At the r2SCAN+rVV10 level, Ir_4/SiO$_2$(101) (α-cristobalite, 2.4 OSiMe3 nm⁻², 2.4 OH nm⁻²) (unreacted with the surface) (remark: this method missed its lab check; may include a change of the surface itself; an atom lies within the surface; rests on an intact structure that is metastable against reacting with the surface; the flat form isn't level) shows an energy of the heaped or upright form less the flat-lying form of 0.33 eV.

At the RPBE level, adsorbed Fe cluster of size n = 5 on Cu(100) (unreacted with the surface) (remark: the same calculation in r2SCAN+rVV10 missed its lab check) shows an energy of the heaped or upright form less the flat-lying form of -0.43 eV.

According to DFT (PBEsol), Fe4 adsorbed on single-layer 1T-HfS$_2$ (unreacted with the surface) (remark: the same calculation in r2SCAN+rVV10 missed its lab check) has an energy of the heaped or upright form less the flat-lying form of 1.62 eV.

According to RPBE, the Sb_4 cluster on the bare CoSi$_2$(111) surface, Si-Co-Si trilayer termination (unreacted with the surface) (remark: the same calculation in r2SCAN+rVV10 missed its lab check) has an energy of the heaped or upright form less the flat-lying form of 1.38 eV.

According to DFT (PBEsol), a 3-atom In cluster on W(110), with half a layer of O in threefold hollows (2×1) (unreacted with the surface) (remark: the same calculation in r2SCAN+rVV10 missed its lab check) has an energy of the heaped or upright form less the flat-lying form of 0.77 eV.

According to HSE06+D3(BJ)//r2SCAN+rVV10, titanium cluster (n = 6) on a bare monoclinic-phase HfO$_2$(-111) substrate (unreacted with the surface) (remark: the same calculation in r2SCAN+rVV10 missed its lab check; rests on an intact structure that is metastable against reacting with the surface; the flat form isn't level) has an energy of the heaped or upright form less the flat-lying form of -0.65 eV.

At the DFT (PBEsol) level, a 5-atom Mg cluster on bare β-Si3N4(0001) (unreacted with the surface) (remark: the same calculation in r2SCAN+rVV10 missed its lab check; an atom lies within the surface; the surface is metastable, as it has a lower form; the flat form isn't level) shows an energy of the heaped or upright form less the flat-lying form of 1.33 eV.

At the DFT (PBEsol) level, Re_2 on 2D hexagonal BN (monolayer) (unreacted with the surface) (remark: the same calculation in r2SCAN+rVV10 missed its lab check; the flat form may be barely stable, or a saddle) shows an energy of the heaped or upright form less the flat-lying form of -0.36 eV.

According to RPBE, Mg_2/θ-TaN(0001):NH (1 ML, on the next N sites) (unreacted with the surface) (remark: the same calculation in r2SCAN+rVV10 missed its lab check; an idealized termination) has an energy of the heaped or upright form less the flat-lying form of 0.47 eV.

According to r2SCAN+rVV10, an adsorbed rhenium cluster of 4 atoms on single-layer MoS$_2$ (unreacted with the surface) (remark: this method missed its lab check; rests on an intact structure that is metastable against reacting with the surface) has an energy of the heaped or upright form less the flat-lying form of -1.60 eV.

At the RPBE level, a 5-atom Fe cluster on Rh(111) (unreacted with the surface) (remark: the same calculation in r2SCAN+rVV10 missed its lab check; its magnetic state differs between methods) shows an energy of the heaped or upright form less the flat-lying form of 0.69 eV.

According to RPBE, adsorbed Sb cluster of size n = 3 on Ir(111) (unreacted with the surface) (remark: the same calculation in r2SCAN+rVV10 missed its lab check) has an energy of the heaped or upright form less the flat-lying form of 2.91 eV.

At the HSE06+D3(BJ)//r2SCAN+rVV10 level, Fe_6 on bare Si(100)-p(2×2) featuring buckled surface dimers, no passivation (unreacted with the surface) (remark: the same calculation in r2SCAN+rVV10 missed its lab check; an atom lies within the surface; the lowest form lies wholly beneath the top layer; another search's cluster is lower in this method; a larger cell may hold a lower, longer shape; the program warned about an electronic state; its magnetic state differs between methods; the flat form isn't level) shows an energy of the heaped or upright form less the flat-lying form of 0.16 eV.

At the rev-vdW-DF2 level, Zn_3/TiO$_2$(110) (rutile, clean surface) (unreacted with the surface) (remark: the same calculation in r2SCAN+rVV10 missed its lab check; depends on the slab's thickness; the flat form isn't level) shows an energy of the heaped or upright form less the flat-lying form of 1.19 eV.

According to DFT (PBEsol), a supported Bi_4 cluster on bare TiC(100) (unreacted with the surface) (remark: the same calculation in r2SCAN+rVV10 missed its lab check) has an energy of the heaped or upright form less the flat-lying form of 1.22 eV.

At the r2SCAN+rVV10 level, an adsorbed gold cluster of 5 atoms on single-layer MoSe$_2$ (unreacted with the surface) (remark: this method missed its lab check; the program warned about an electronic state; the flat form isn't level) shows an energy of the heaped or upright form less the flat-lying form of -0.08 eV.